When GaInMgO6Zn2 (space group Pm, #6) is calculated with MACE-MPA-0+D3(BJ) (machine-learned potential), the shear sound speed (polycrystalline) is 2.818 km/s and the Debye temperature from elastic constants is 411.3 K.